Experiment gives undoped HfO2 (monoclinic, P21/c) a band gap of 5.7 eV. According to rev-vdW-DF2, Si substituting for Hf in monoclinic HfO2 [P21/c] (1 in 8) has a calculated largest spacing between adjacent energy levels near the Fermi level of 4.194 eV and a calculated gap between the highest occupied and lowest unoccupied levels of 4.194 eV.

According to rVV10, Ca3PI3 [I4132] has a calculated largest spacing between adjacent energy levels near the Fermi level of 2.058 eV and a calculated gap between the highest occupied and lowest unoccupied levels of 2.058 eV.

Experimentally, undoped SiO2 (amorphous, fused silica) has a band gap of 9.0 eV (298 K). According to GGA-PBEsol, neutral Va_O (site 3 of 3) in SiO2 [Ima2] (36-atom supercell) has a calculated largest spacing between adjacent energy levels near the Fermi level of 5.318 eV and a calculated gap between the highest occupied and lowest unoccupied levels of 5.318 eV.

According to HSE06, neutral Va_In (site 1 of 2) in ordered Sc0.5In0.5N [P2/m] (24-atom supercell) has a calculated largest spacing between adjacent energy levels near the Fermi level of 1.645 eV, a calculated gap between the highest occupied and lowest unoccupied levels of 0.000 eV, a total magnetization of the cell of 2.999 μ_B and a largest on-site spin moment of 0.393 μ_B.

At the PBEsol+D3(BJ) level, Ca_La in LuLaO2S [P3m1] ((0001) biaxial strain ε_∥ = +1.5% (ordered-cell indexing), 1 of 7 sublattice sites) shows a calculated largest spacing between adjacent energy levels near the Fermi level of 2.572 eV and a calculated gap between the highest occupied and lowest unoccupied levels of 0.000 eV.

At the PBE0@PBE level, neutral Va_Te (3-fold site) in a sheet of Sb2SSeTe (20-atom supercell) shows a calculated largest spacing between adjacent energy levels near the Fermi level of 1.295 eV and a calculated gap between the highest occupied and lowest unoccupied levels of 1.295 eV.

At the GGA-PBE level, a 2D sheet of ZrHf2Se6 shows a calculated largest spacing between adjacent energy levels near the Fermi level of 0.475 eV and a calculated gap between the highest occupied and lowest unoccupied levels of 0.475 eV.

According to HSE03, ZnCdAl4O8 [F-43m] has a calculated largest spacing between adjacent energy levels near the Fermi level of 4.734 eV and a calculated gap between the highest occupied and lowest unoccupied levels of 4.734 eV.